DFT results

bare Cu2O(111), etch step CF4(g) → CF3 (near the surface, with no covalent bond to it) + F (on 1 Cu), with the surface's Cu-Cu and Cu-Cu formed (CF4 breaking its C-F bond), 1.24 nm² cell / HSE06-D3(BJ)//r2SCAN+rVV10 (remark: the surface is metastable, as it has a lower form) / theoretical band gap of the thin slab before the reaction step, including surface states: 2.05 eV / position of the slab's highest filled level prior to reaction, with the vacuum level set to zero: -5.84 eV / lowest unoccupied level of the slab relative to the vacuum level before reaction: -3.79 eV